a-SiOCN containing 11 at.% H (Si40O40N18C10H14 cell), reaction Si-O + HF → Si-F + H-O of one molecule with one Si-O bond, lowest identified by screening such bonds; PBE0-D3(BJ) on r²SCAN+rVV10 geometries (remark: the same calculation in r2SCAN+rVV10 missed its lab check on reaction energies; the glass is a bond-switching model); ΔE_rxn (vs. free molecule + empty glass, negative = favourable): -1.26 eV
Ti2AlC [P63/mmc], interstitial B, under 1 bar each of B2H6 and H2, if no compound forms; RPBE on rescaled r²SCAN geometries (remark: not checked against measurements; beyond the dilute limit, so only a formal value); base-10 logarithm of the solid solubility of boron at 100 °C in atoms per matrix atom: 0.9; base-10 logarithm of the solid solubility of boron at 400 °C in atoms per matrix atom: 2.8; base-10 logarithm of the solid solubility of boron at 800 °C in atoms per matrix atom: 3.9
Ru(cymene)(chd) adsorbed on Ru(0001), chd: 1,3-cyclohexadiene, cymene: p-cymene; rev-vdW-DF2; ΔZPVE on adsorption: -0.14 eV; net adsorbate charge (Bader partitioning of the electron density): -0.09 e; adsorbate-induced work function change, one adsorbate per 1.59 nm²: -1.34 eV; ω_max of the adsorbate (harmonic): 3084 cm^-1
SiBrI* → SiI* + Br* on the Si-terminated Mo3Si(110) surface; rev-vdW-DF2 (remark: this method missed its lab check); ETS − EIS, with the adsorbed reactant as initial state: 0.34 eV
gaseous Ga(allyl)2, name: bis(allyl)gallium; ωB97M-V//ωB97X-D3(BJ); cation relaxation energy (E_relaxed − E_neutral geometry): -0.90 eV; energy change of the anion on relaxation from the neutral geometry: -0.39 eV
bare RuAl(110), surface Al atom (bonded to 6 Ru and 2 Al, and to O of the adsorbate; 0.2 Å above the adsorbate-free surface's top heavy atom) beside reacted AlMe2(OiPr) (split into C4H10AlO (on Al and Ru) and CH3 (on Ru)), coverage 1.00 per nm²; PBEsol ΔSCF on r²SCAN+rVV10 geometries (remark: its lab check passed, but had no case like this; its calibration, in a metal, may not carry over; other products may be lower); Al 2p3/2 binding energy (referenced to the Fermi level, calibrated to one measured line): 72.36 eV
amorphous In-Ga-Zn oxide (In:Ga:Zn = 5:1:3), O atom (neighbours Ga at 1.82 Å (which has 4 O), In at 2.19 Å (6 O), In at 2.21 Å (6 O); 2.72 Å from the defect) at an O vacancy holding one H (charge +1; as H on metal; the missing O was bonded to 2 In and 1 Zn; nearest metals In at 2.1 Å, In at 2.1 Å, Zn at 2.2 Å, In at 3.2 Å and Zn at 3.2 Å); HSE06 on r²SCAN geometries (remark: such values missed their lab check; a learned potential made the glass); NQCC C_Q for ¹⁷O: 3.74 MHz; asymmetry parameter of the nuclear quadrupole interaction: 0.53
cubic Mo [Im-3m, no. 229], self-supporting film (orientation (111), thickness 0.46 nm), 5 monolayers; RPBE on rescaled r²SCAN geometries (remark: not checked against measurements); energy ΔE above the bulk crystalline phase (T = 0 K): 1.209 eV atom⁻¹; excess energy normalized by the nominal surface area at 0 K: 2.78 J/m²
gaseous SeCl2, name: selenium dichloride; ωB97M-V//ωB97X-D3(BJ); proportion of Se 4p character in the extra electron's orbital in the optimised anion structure: 80 %; proportion of Cl 3p character in the extra electron's orbital in the optimised anion structure: 20 %; r_rms (added-electron orbital, anion at its optimized geometry): 1.7 angstrom
clean (100)-oriented TiN surface, C atom (bonded to 3 H and Si; one of 2 alike) of intact adsorbed SiMe2(NMe2)2, θ = 0.86 nm⁻²; r²SCAN ΔSCF on r²SCAN+rVV10 geometries (remark: not checked against measurements; the hole is probably overscreened in this small cell); C 1s core-electron binding energy shift (ΔCEBE) from C attached to 3 H and one Si in an isolated SiMe2(NMe2)2 molecule after adding the work function of the surface without adsorbate: -0.95 eV; final-state (screening) part of the C 1s shift (relative to C bonded to 3 H and Si in gaseous SiMe2(NMe2)2, after adding the adsorbate-free surface's work function): -2.06 eV
bare W(110), MoOF4 adsorbed on a full inhibitor layer of butanethiol (bound by BuSH → C4H9* + S* + ½ H2; 2.7 per nm²), 1.48 nm² cell; transition-state theory on optB88-vdW//r²SCAN+rVV10 (remark: not checked against measurements; the inhibitors move aside, over an unknown barrier; with estimated vibrations); Arrhenius Ea for molecular desorption at 400 °C: 2.56 eV; log10 k_des (k_des in s⁻¹) for desorption of the intact molecule at 250 °C: -6.2; log10 k_des (k_des in s⁻¹) for desorption of the intact molecule at 400 °C: -0.7; log10 k_des (k_des in s⁻¹) for desorption of the intact molecule at 550 °C: 2.8
Si(100)-(2×1), with one H on each dimer atom, reaction Si-H* + MoO2Cl2 → Si-Cl* + MoHO2Cl, 1.18 nm² cell; rev-vdW-DF2//r²SCAN+rVV10 (remark: r2SCAN+rVV10 missed its lab check on barriers); ETS − E(separated reactants): 0.55 eV
aqueous conversion of [B(C3H3O4)(OH)2(H2O)] (tetrahedral, singlet, ligand bound by 1 carboxyl O, protonated at carboxyl O) to [B(C3H2O4)(OH)] (trigonal planar, singlet, ligand bound by 2 carboxyl O), balanced by liquid water; ligand, in any protonation state: malonate; ωB97M-V/SMD//B3LYP-D4 with no outer waters (remark: not checked against measurements); standard free energy change ΔG° at 25 °C: -11.1 kJ/mol
gas-phase dissociative electron attachment e⁻ + Ru(EtCp)Me(CO) → Ru(EtCp)Me⁻ + CO; B2GP-PLYP-D3(BJ)//ωB97X-D3(BJ) (remark: not checked against measurements; a ground state's spin is unsure); minimum energy thermochemically required for the reaction at 0 K: 1.81 eV
the gas-phase ligand exchange Si(CH3)3(N(CH3)2) + Si2H6 → SiH(CH3)2(N(CH3)2) + CH3SiH2SiH3; ωB97X-D3(BJ); r(Si–C) of the reacting bond in the first reactant: 1.87 angstrom; Si–C Mayer bond order in the first reactant (reacting bond): 1.13; Hirshfeld partial charge on the Si atom of the first reactant: 0.41 e; r(Si-H) for the reacting bond of reactant 2: 1.49 angstrom; Mayer bond order of the reacting Si-H bond in the second reactant: 0.95; reaction-site Si charge in the second reactant from Hirshfeld population analysis: 0.2 e
gas-phase conversion of RhCl(PF3)2 to RhI(PF3)2 via protonolysis by HI with release of HCl; ωB97X-D3(BJ); r(Rh–I) for the bond formed in the first product: 2.54 angstrom; Rh-I Mayer BO (bond formed, product 1): 0.95; Rh Hirshfeld charge (first product): 0.08 e; H-Cl distance (new bond, second product): 1.28 angstrom; Mayer bond order of the new H-Cl bond in the second product: 0.99
product complex for the gas-phase abstraction reaction RhCl3 + H → RhCl2 + HCl, spin doublet; ωB97X-D3(BJ) (remark: a ground state's spin is unsure); ΔS(298 K, 1 bar) relative to separated reactants: -88.4 J/(mol K)
gaseous AsOCl3⁺, doublet, cation of: trichlorooxoarsenic; ωB97X-D3(BJ); minimum Hirshfeld spin population on any Cl atom: 0.00; highest chlorine atomic spin population (Hirshfeld): 0.05
the coincidence interface of Si-terminated CoSi2(111) with Al-terminated α-Al2O3(0001), matched at 7:4 surface cells, rotated by 19.1°, Al2O3 strained by 4.5% and 4.5%; r2SCAN meta-GGA (remark: this method missed its lab check; an idealized interface; the partner is strained, as a thick film wouldn't be); work of adhesion: 0.72 J/m²
monoclinic GaInO4Zn [P2/m, no. 10], V_In center, cation-ordered model, 6-fold O-coordinated In site, mean neighbour distance 2.19 Å, spin moment 1 μB at charge -2 and 0 μB at charge -3; r2SCAN meta-GGA (remark: such values missed their lab check); energy of the effective phonon mode at charge -2, 1D configuration coordinate for the -2/-3 transition: 28 meV; reorganisation energy λ for q = -3, starting at the q = -2 equilibrium geometry: 0.39 eV; Huang–Rhys S of the final charge state -3 after a vertical transition at the geometry of charge state -2: 7.5; energy of the effective phonon mode at charge -3, 1D configuration coordinate for the -2/-3 transition: 34 meV; full width at half maximum of the emission band at 0 K for electron capture at charge -2: 0.36 eV
clean Ge(001)-2×1, reaction Si2H6(g) → Si2H5* + H* (dissociative adsorption) at the two atoms of one dimer (bare Ge and bare Ge), 2.56 nm² cell; transition-state theory on rev-vdW-DF2//r²SCAN+rVV10 (remark: r2SCAN+rVV10 missed its lab check on barriers); log10 of the gas-surface reaction rate in s⁻¹ per free site at a reactant gas pressure of 1 Torr and 300 °C: 0.1; log10 of the gas-surface reaction rate in s⁻¹ per free site at a reactant gas pressure of 1 Torr and 400 °C: 0.3; log10 of the gas-surface reaction rate in s⁻¹ per free site at a reactant gas pressure of 1 Torr and 500 °C: 0.5; log10 k (s⁻¹) for barrier crossing from the adsorbed state, 300 °C: 7.6; log10 k (s⁻¹) for barrier crossing from the adsorbed state, 400 °C: 8.3; log10 k (s⁻¹) for barrier crossing from the adsorbed state, 500 °C: 8.8
vacancy of Se in free-standing monolayer WSSe (Janus 2H); HSE06 hybrid DFT (remark: such values missed their lab check); (0/1-) thermodynamic transition level above the valence band edge: 1.83 eV; (0/1-) thermodynamic transition level below the conduction band edge: 0.41 eV; CTL (0/-1) w.r.t. vacuum: -3.99 eV
gaseous NbO2Cl, name: chlorodioxoniobium; ωB97X-D3(BJ); harmonic vibrational wavenumber (mode 1 of 6, in increasing order): 133 cm^-1; harmonic vibrational wavenumber (mode 2 of 6, in increasing order): 167 cm^-1; harmonic vibrational wavenumber (mode 3 of 6, in increasing order): 327 cm^-1; harmonic vibrational wavenumber (mode 4 of 6, in increasing order): 439 cm^-1; harmonic vibrational wavenumber (mode 5 of 6, in increasing order): 1010 cm^-1; harmonic vibrational wavenumber (mode 6 of 6, in increasing order): 1062 cm^-1
amorphous In-Ga-Zn oxide (In:Ga:Zn = 3:1:1), O atom (bonded to 4 In; 3.41 Å from the defect) at an O vacancy (charge +2; the missing O was bonded to 2 In, 1 Ga and 1 Zn; nearest metals Zn at 2.1 Å, In at 2.5 Å, In at 2.5 Å, Ga at 2.7 Å and In at 3.5 Å); HSE06 on r²SCAN geometries (remark: such values missed their lab check; a learned potential made the glass; includes a lasting rearrangement of the glass; the sign means little, as η is near 1); NQCC C_Q for ¹⁷O: 1.79 MHz
gaseous GeMeCl, name: chloro(methyl)germanium; ωB97M-V without VV10//ωB97X-D3(BJ) (remark: not checked against measurements); isotropic static electronic polarizability: 9.16 Å^3
gas-phase dissociation In(allyl)3 → In(allyl)2 + allyl; ωB97M-V//ωB97X-D3(BJ) (remark: not checked against measurements); bond dissociation energy D_0: 1.92 eV
In3AlAs4 [P-43m], Cu on In's site, an ordered alloy; HSE06 hybrid DFT (remark: not converged with the cell's size; spin-orbit coupling matters here, and is left out; less sure for a partly filled d or f shell; this method missed its lab check); (0/1-) thermodynamic transition level above the valence band edge: 0.06 eV; (0/1-) thermodynamic transition level below the conduction band edge: 0.98 eV
CH2CHC adsorbed on Mo/N-terminated β-Mo2N(001); r²SCAN+rVV10//rev-vdW-DF2 (remark: the same calculation in rev-vdW-DF2 missed its lab check; the program warned about an electronic state); formation energy (reference species: CH4(g), H2(g)): 2.43 eV
amorphous oxide of In and Zn in the atomic ratio 1:1, O atom (bonded to 3 Zn; 3.62 Å from the defect) at an O vacancy holding one H (charge +1; as H on metal; the missing O was bonded to 2 In and 1 Zn; nearest metals Zn at 1.9 Å, In at 1.9 Å, In at 2.1 Å, Zn at 3.4 Å and Zn at 3.5 Å); LAK on r²SCAN geometries (remark: such values missed their lab check; a learned potential made the glass); NQCC C_Q for ¹⁷O: 4.17 MHz
atomic I adsorbed on Ru/Si-terminated CsCl-type RuSi(110); r²SCAN+rVV10//rev-vdW-DF2 (remark: the same calculation in rev-vdW-DF2 missed its lab check on binding energies); harmonic Gibbs free energy of adsorption at 10 Pa and 200 °C: -1.80 eV; harmonic Gibbs free energy of adsorption at 10 Pa and 300 °C: -1.59 eV; harmonic Gibbs free energy of adsorption at 10 Pa and 400 °C: -1.39 eV
monoclinic HfO2, N_i–N_i pair, charge +1, spin 1/2, about C1 symmetry, nucleus: O with 1 N at 1.44 Å and 3 Hf at 2.13 to 2.33 Å, 2.17 Å from the atom with the most spin; DD-PBE0 on HSE06 geometries (remark: this charge is never the stable one); ¹⁷O isotropic hyperfine coupling constant: -11.4 MHz; oxygen-17 anisotropic hyperfine constant b, defined by A∥ = a + 2b: -19.8 MHz; electric quadrupole interaction constant eQV_zz/h of O-17: -12.3 MHz; Voronoi spin population of the atom: 0.095 electrons
H-terminated Si0.5Ge0.5(100)-(2×1) surface with one H per dimer atom, etch step (*Si)2(*SiH)GeH + HF(g) → (*Si)2GeHF + *SiH2 (HF breaking the Ge-Si dimer bond), bonded neighbors of one Ge in the initial state: H (1.54 Å), Si (2.40 Å), Si (2.41 Å), Si (2.44 Å), lateral cell area 1.22 nm²; r²SCAN+rVV10 (remark: one random arrangement of the alloy); Ge-F separation at the saddle point (bond formed in the reaction): 2.24 angstrom; Si-H separation at the saddle point (bond formed in the reaction): 2.02 angstrom; r(F-H) at the TS, bond broken: 1.02 angstrom; r(Ge-Si) at the TS, bond broken: 3.28 angstrom; lower bound on the magnitude of the transition-state imaginary frequency: 256 cm^-1